First-principles data

formula; symmetry; functional; result; lab value
rhombohedral Sr3P2H4; #166; r2SCAN+rVV10; "ρ_calc 3.08 g/cm3; E_compound − E_competing phases 51 meV per atom; cohesive energy per atom 3.26 eV atom⁻¹"; -
monoclinic AgV4S8; #8; DFT-r2SCAN; "ρ_calc 3.78 g/cm3; E_compound − E_competing phases 26 meV per atom; cohesive energy per atom 4.44 eV atom⁻¹; Fermi-level density of states 0.17 per eV per atom"; -
tetragonal Ca9W2O9; #129; DFT-r2SCAN; "ρ_calc 5.20 g/cm3; E_compound − E_competing phases 58 meV per atom; cohesive energy per atom 5.85 eV atom⁻¹"; -
Ir3Sb2Te9; Cmcm; DFT-r2SCAN; "ρ_calc 7.71 g/cm3; cohesive energy per atom 3.54 eV atom⁻¹; Fermi-level density of states 0.349 per eV per atom"; -
cubic Mo16Co16Ga15; #217; DFT-r2SCAN; "ρ_calc 8.48 g/cm3; E_compound − E_competing phases 172 meV per atom; cohesive energy per atom 4.42 eV atom⁻¹; Fermi-level density of states 0.26 per eV per atom"; -
Mo2GeC; P63/mmc; DFT-r2SCAN; "ρ_calc 8.65 g/cm3; E_compound − E_competing phases 96 meV per atom; cohesive energy per atom 5.75 eV atom⁻¹; Fermi-level density of states 0.51 per eV per atom"; -
LiAgAu2Ti2O6; Cmcm; DFT-r2SCAN; "ρ_calc 7.96 g/cm3; E_compound − E_competing phases -2 meV per atom; cohesive energy per atom 5.17 eV atom⁻¹"; -
tetragonal BaB2C2; #127; DFT-PBEsol; "ρ_calc 4.69 g/cm3; E_compound − E_competing phases 67 meV per atom; Fermi-level density of states 0.10 per eV per atom"; -
HfSb2; P4/nmm; r2SCAN+rVV10; "ρ_calc 9.77 g/cm3; E_compound − E_competing phases 68 meV per atom; cohesive energy per atom 4.52 eV atom⁻¹; Fermi-level density of states 0.37 per eV per atom"; -
tetragonal Fe2Au; #139; DFT-r2SCAN; "ρ_calc 12.20 g/cm3; E_compound − E_competing phases 86 meV per atom; cohesive energy per atom 4.17 eV atom⁻¹; Fermi-level density of states 0.71 per eV per atom"; -
orthorhombic ZnBeTe2; #65; DFT-r2SCAN; "ρ_calc 5.09 g/cm3; E_compound − E_competing phases 75 meV per atom; cohesive energy per atom 2.89 eV atom⁻¹"; -
rhombohedral RbLuO2; #166; DFT-r2SCAN; "ρ_calc 7.47 g/cm3; E_compound − E_competing phases -98 meV per atom; cohesive energy per atom 5.64 eV atom⁻¹"; density = 7.6 g/cm³
tetragonal Nb8FeSi3; #89; DFT-r2SCAN; "ρ_calc 7.53 g/cm3; E_compound − E_competing phases 24 meV per atom; cohesive energy per atom 6.32 eV atom⁻¹; Fermi-level density of states 0.84 per eV per atom"; -
tetragonal ZnSeO4 (zinc selenate); #82; DFT-r2SCAN; "ρ_calc 3.45 g/cm3; E_compound − E_competing phases 27 meV per atom; cohesive energy per atom 3.54 eV atom⁻¹"; -
cubic BaMg3CdTe5; #198; r2SCAN+rVV10; "ρ_calc 4.57 g/cm3; E_compound − E_competing phases 54 meV per atom; cohesive energy per atom 3.24 eV atom⁻¹"; -
orthorhombic Ba4Sb2Te; #55; r2SCAN+rVV10; "ρ_calc 4.80 g/cm3; E_compound − E_competing phases 157 meV per atom; cohesive energy per atom 3.85 eV atom⁻¹"; -
Sc2Al2S2F7; I4/mmm; DFT-r2SCAN; "ρ_calc 3.09 g/cm3; E_compound − E_competing phases 25 meV per atom; cohesive energy per atom 5.52 eV atom⁻¹; Fermi-level density of states 0.16 per eV per atom"; -
orthorhombic NaLi10Ca4NbSi4S20; #23; r2SCAN+rVV10; "ρ_calc 2.34 g/cm3; E_compound − E_competing phases 20 meV per atom; cohesive energy per atom 4.32 eV atom⁻¹"; -
monoclinic SiTe2 (silicon ditelluride); #14; r2SCAN+rVV10; "ρ_calc 4.41 g/cm3; E_compound − E_competing phases 11 meV per atom; cohesive energy per atom 3.35 eV atom⁻¹"; SiTe2 (phase not stated): density = 4.39 g/cm³
rhombohedral RhPdCu3Be5; #160; HSE06+D3; "ρ_calc 7.66 g/cm3; E_compound − E_competing phases 51 meV per atom"; -
tetragonal HfOSe; #129; r2SCAN+rVV10; "ρ_calc 10.39 g/cm3; E_compound − E_competing phases 78 meV per atom; cohesive energy per atom 6.73 eV atom⁻¹"; -
monoclinic Na2Li2Sr2CaSi2N6; #8; DFT-r2SCAN; "ρ_calc 3.38 g/cm3; E_compound − E_competing phases 82 meV per atom; cohesive energy per atom 4.19 eV atom⁻¹"; -
tetragonal Be7Ge8SiP16; #81; r2SCANh; ρ_calc 3.45 g/cm3; -
rhombohedral In2Hf7N8; #166; DFT-r2SCAN; "ρ_calc 11.59 g/cm3; cohesive energy per atom 6.77 eV atom⁻¹; Fermi-level density of states 0.254 per eV per atom"; -
trigonal Ti4Sn2N3; #164; DFT-r2SCAN; "ρ_calc 6.23 g/cm3; E_compound − E_competing phases 95 meV per atom; cohesive energy per atom 5.70 eV atom⁻¹; Fermi-level density of states 0.61 per eV per atom"; -
orthorhombic Mg3Pt3Au2B; #26; DFT-r2SCAN; "ρ_calc 12.59 g/cm3; E_compound − E_competing phases 42 meV per atom; cohesive energy per atom 4.52 eV atom⁻¹; Fermi-level density of states 0.30 per eV per atom"; -
rhombohedral Sc2N; #166; DFT-r2SCAN; "ρ_calc 3.60 g/cm3; cohesive energy per atom 5.70 eV atom⁻¹; Fermi-level density of states 0.744 per eV per atom"; -
rhombohedral Hf2Zr7N10; #166; DFT-r2SCAN; "ρ_calc 8.19 g/cm3; cohesive energy per atom 7.14 eV atom⁻¹; Fermi-level density of states 0.243 per eV per atom"; -
A15 Mo3Sn; #223; DFT-r2SCAN; "ρ_calc 10.20 g/cm3; E_compound − E_competing phases 55 meV per atom; cohesive energy per atom 4.96 eV atom⁻¹; Fermi-level density of states 0.56 per eV per atom"; -
orthorhombic CsCuTe; #63; DFT-r2SCAN; "ρ_calc 4.37 g/cm3; E_compound − E_competing phases 106 meV per atom; cohesive energy per atom 2.92 eV atom⁻¹"; -
alpha-lithium metaaluminate; -; DFT-r2SCAN; "ρ_calc 3.43 g/cm3; E_compound − E_competing phases -86 meV per atom; cohesive energy per atom 5.68 eV atom⁻¹"; density = 3.401 g/cm³ (α)
trigonal ordered Ba0.5Ca0.5Ir2; #164; DFT-r2SCAN; "ρ_calc 13.78 g/cm3; E_compound − E_competing phases 156 meV per atom; cohesive energy per atom 5.73 eV atom⁻¹; Fermi-level density of states 0.79 per eV per atom"; -